{"compound": "rhombohedral magnesium cadmium sulfide Mg₂Cd₃S₅", "space_group": "R3̄m", "method": "PET-OMat-S (machine-learned potential)", "remark": "without LO-TO splitting", "maximum zone-center phonon frequency (no LO-TO splitting) [cm^-1]": 341}
{"compound": "hexagonal Nb-Cu-Sn compound NbCuSn", "space_group": "P6₃/mmc", "method": "HISS", "remark": "without LO-TO splitting", "maximum zone-center phonon frequency (no LO-TO splitting) [cm^-1]": 216}